r2SCAN+rVV10 run on Si(100)-(2×1), with one H on each dimer atom, band of the symmetric C-H stretch of CH2 bonded to two C (mixed with the symmetric C-H stretch of CH2 bonded to C and Si; one mode per cell) at the reacting site after the step Si-H* + Si(nPr)Cl3 → Si-Si(nPr)Cl2* + HCl, 1.2 nm² cell (remark: the product may have lower forms) finished: average interatomic distance in the bonds that stretch = 1.098 Å, bond-parallel Cartesian force constant k_∥ between the two bonded atoms = 28.3 eV/Å², fraction of the band's vibrational character from the assigned motion = 53 %
r2SCAN+rVV10 run on α-cristobalite SiO₂(101) with a single-silanol density of 4.9 nm⁻², band of the symmetric Si-O stretch of O bonded to C and Si (mixed with the skeletal bend at Si bonded to C and three O; one mode per cell) at the reacting site after the step O-H* + Si(nPr)(OMe)3 → O-Si(nPr)(OMe)2* + MeOH, 1.6 nm² cell (remark: the product may have lower forms) finished: average interatomic distance in the bonds that stretch = 1.644 Å, bond-parallel Cartesian force constant k_∥ between the two bonded atoms = 23.3 eV/Å², fraction of the band's vibrational character from the assigned motion = 36 %
rev-vdW-DF2 run on Ge(100)-(2×1) with 0.5 ML OH and 0.5 ML H (one of each on every dimer, OH all on one side of the row), band of the Ge-O stretch of OH bonded to Ge (3 modes per cell) at the reacting site before the step O-H* + SiMe3(NMe2) → O-SiMe3* + HNMe2, 1.3 nm² cell finished: average interatomic distance in the bonds that stretch = 1.823 Å
rev-vdW-DF2 run on (0001) surface of β-Si₃N₄ bearing 6.0 NH₂ and 6.0 NH per square nanometer, band of the C-H stretch of CH3 bonded to N (the highest in wavenumber of 4 such; one mode per cell) at the reacting site after the step N-H* + Hf(NEtMe)4 → N-Hf(NEtMe)3* + HNEtMe, 1.5 nm² cell (remark: the product may have lower forms) finished: average interatomic distance in the bonds that stretch = 1.098 Å
rev-vdW-DF2 run on W(110), with half a layer of O in threefold hollows (2×1), band of the antisymmetric W-O stretch of O bonded to three W (the higher in wavenumber of 2 such; 8 modes per cell), 1.1 nm² cell finished: average interatomic distance in the bonds that stretch = 2.065 Å
r2SCAN+rVV10 run on hydroxyl-terminated monoclinic HfO₂(1̄11) with 2.3 terminal and 2.3 bridged OH per nm², band of the C-C stretch of CH bonded to two C (the 2nd highest in wavenumber of 3 such; one mode per cell) at the reacting site after the step OH* + aniline → NHPh* + H2O, 1.3 nm² cell (remark: the product may have lower forms) finished: average interatomic distance in the bonds that stretch = 1.397 Å, bond-parallel Cartesian force constant k_∥ between the two bonded atoms = 31.1 eV/Å²
DFT-PBEsol run on clean Ru(0001), band of the Ru-B stretch of B bonded to two Cl and three Ru (mixed with the skeletal bend at B bonded to two Cl and three Ru; one mode per cell) at the reacting site after the step BCl3 → BCl2* + Cl*, 1.0 nm² cell (remark: the product may have lower forms) finished: average interatomic distance in the bonds that stretch = 2.179 Å
rev-vdW-DF2 run on OH-terminated α-Al₂O₃(0001) with 15.3 bridging OH nm⁻², band of the antisymmetric Hf-Cl stretch of Cl bonded to Hf (one mode per cell) at the reacting site before the step O-H* + O-HfCl3* → (O)2HfCl2* + HCl (earlier: HfCl4 binds at O-H and loses Cl as HCl), 1.4 nm² cell finished: average interatomic distance in the bonds that stretch = 2.417 Å